First-principles data

We ran r²SCAN on CdGa4As4Se in R3m and found that its average frequency weighted by the Cd partial VDOS is 104 cm^-1, its average frequency weighted by the Ga partial VDOS is 174 cm^-1, its average frequency weighted by the As partial VDOS is 182 cm^-1 and its average frequency weighted by the Se partial VDOS is 155 cm^-1.

When CuBF4 in P21/c is calculated with r²SCAN, the average frequency weighted by the Cu partial VDOS is 131 cm^-1, the average frequency weighted by the B partial VDOS is 892 cm^-1 and the average frequency weighted by the F partial VDOS is 358 cm^-1.

When delafossite copper scandium oxide in #166 is calculated with r²SCAN, the average frequency weighted by the Cu partial VDOS is 154 cm^-1, the average frequency weighted by the Sc partial VDOS is 271 cm^-1 and the average frequency weighted by the O partial VDOS is 457 cm^-1.

We ran r²SCAN on HfTiO4 in P2/c and found that its average frequency weighted by the Hf partial VDOS is 147 cm^-1, its average frequency weighted by the Ti partial VDOS is 337 cm^-1 and its average frequency weighted by the O partial VDOS is 464 cm^-1.

We ran r²SCAN on Zr4NbC5 in I4/mmm and found that its average frequency weighted by the Zr partial VDOS is 221 cm^-1, its average frequency weighted by the Nb partial VDOS is 168 cm^-1 and its average frequency weighted by the C partial VDOS is 533 cm^-1.

We ran r²SCAN on CdBeSe2 in #33 and found that its average frequency weighted by the Cd partial VDOS is 102 cm^-1, its average frequency weighted by the Be partial VDOS is 441 cm^-1 and its average frequency weighted by the Se partial VDOS is 157 cm^-1.

When beta-titanium tribromide is calculated with r²SCAN+U+rVV10, the average frequency weighted by the Ti partial VDOS is 208 cm^-1 and the average frequency weighted by the Br partial VDOS is 113 cm^-1.

We ran r²SCAN on TaMnCoGa in F-43m and found that its ⟨ω_ph⟩ is 210 cm^-1, its Debye characteristic temperature from the first moment of the phonon spectrum is 404 K, its width of the widest forbidden frequency range between phonon bands is 0 cm^-1, its ZPE is 39.1 meV/atom and its specific heat capacity at constant volume c_V (T = 298 K) is 0.250 J g⁻¹ K⁻¹.

We ran r²SCAN on CaZn2 in #74 and found that its average frequency weighted by the Ca partial VDOS is 157 cm^-1 and its average frequency weighted by the Zn partial VDOS is 119 cm^-1.

We ran r²SCAN+U on double perovskite Ba2MnMoO6 in #225 and found that its average frequency weighted by the Ba partial VDOS is 101 cm^-1, its average frequency weighted by the Mn partial VDOS is 188 cm^-1, its average frequency weighted by the Mo partial VDOS is 263 cm^-1 and its average frequency weighted by the O partial VDOS is 373 cm^-1.

We ran r²SCAN on K2SO3 (potassium sulphite) in #164 and found that its average frequency weighted by the K partial VDOS is 124 cm^-1, its average frequency weighted by the S partial VDOS is 503 cm^-1 and its average frequency weighted by the O partial VDOS is 405 cm^-1.

We ran r²SCAN on BeSiAsP in #24 and found that its average frequency weighted by the Be partial VDOS is 498 cm^-1, its average frequency weighted by the Si partial VDOS is 361 cm^-1, its average frequency weighted by the As partial VDOS is 191 cm^-1 and its average frequency weighted by the P partial VDOS is 314 cm^-1.

When RbCa(CO3)F (rubidium calcium carbonate fluoride) in #189 is calculated with r²SCAN, the average frequency weighted by the Rb partial VDOS is 78 cm^-1, the average frequency weighted by the Ca partial VDOS is 241 cm^-1, the average frequency weighted by the C partial VDOS is 1006 cm^-1, the average frequency weighted by the O partial VDOS is 477 cm^-1 and the average frequency weighted by the F partial VDOS is 208 cm^-1.

When ordered Mg0.5Zn0.5O in #156 is calculated with r²SCAN, the average frequency weighted by the Mg partial VDOS is 328 cm^-1, the average frequency weighted by the Zn partial VDOS is 182 cm^-1 and the average frequency weighted by the O partial VDOS is 435 cm^-1.

When InMoSbO6 in P42nm is calculated with r²SCAN, the average frequency weighted by the In partial VDOS is 179 cm^-1, the average frequency weighted by the Mo partial VDOS is 243 cm^-1, the average frequency weighted by the Sb partial VDOS is 230 cm^-1 and the average frequency weighted by the O partial VDOS is 447 cm^-1.

When Cr2TiO4 in #141 is calculated with r²SCAN+U, the average frequency weighted by the Cr partial VDOS is 229 cm^-1, the average frequency weighted by the Ti partial VDOS is 361 cm^-1 and the average frequency weighted by the O partial VDOS is 424 cm^-1.